{"compound": "Ti8C3N2", "space_group": "C2/m", "method": "r²SCAN", "minimum interatomic distance [angstrom]": 2.070}
{"compound": "Ca3Ag2F8", "space_group": "P2/m", "method": "HSE", "minimum interatomic distance [angstrom]": 2.232}
{"compound": "Fe3Pt4Ni2", "space_group": "C2/m", "method": "r²SCAN", "minimum interatomic distance [angstrom]": 2.551}
{"compound": "Sc2NO", "space_group": "C2/c", "method": "r²SCAN", "minimum interatomic distance [angstrom]": 2.190}
{"compound": "Bi3SbTe6", "space_group": "P21/m", "method": "GGA-PBEsol", "minimum interatomic distance [angstrom]": 2.863}
{"compound": "Cs2K2OsO4", "space_group": "C2/m", "method": "HSE", "minimum interatomic distance [angstrom]": 1.885}
{"compound": "strontium metatantalate", "space_group": "C2/m", "method": "HSE", "minimum interatomic distance [angstrom]": 1.812}
{"compound": "Ag5SnSe6", "space_group": "C2/m", "method": "r²SCAN", "minimum interatomic distance [angstrom]": 2.608}
{"compound": "La2CoAg", "space_group": "P21/m", "method": "r²SCAN", "minimum interatomic distance [angstrom]": 2.511}
{"compound": "InBiS2", "space_group": "C2/m", "method": "r²SCAN", "minimum interatomic distance [angstrom]": 2.596}
{"compound": "Au3InSbBi", "space_group": "P21/m", "method": "GGA-PBEsol", "minimum interatomic distance [angstrom]": 2.744}
{"compound": "RuPS", "space_group": "P21/c", "method": "HSE", "minimum interatomic distance [angstrom]": 2.206}
{"compound": "Pt2GeSi2", "space_group": "P21/m", "method": "GGA-PBEsol", "minimum interatomic distance [angstrom]": 2.373}
{"compound": "ZnSnAsSb", "space_group": "Cc", "method": "HSE", "minimum interatomic distance [angstrom]": 2.487}
{"compound": "Zr5TiC6", "space_group": "C2/m", "method": "r²SCAN", "minimum interatomic distance [angstrom]": 2.267}
{"compound": "double perovskite Ca2CrSbO6", "method": "r²SCAN", "minimum interatomic distance [angstrom]": 1.979}